Calculated properties

crystal; symmetry; case; theory; calculated electronic band gap [eV]
tetragonal intermetallic YTiPt2; No. 123; in the YHfPt2 lattice; SCAN+rVV10; 0.00
rhombohedral GaBN2; No. 160; -; HSE06; 4.15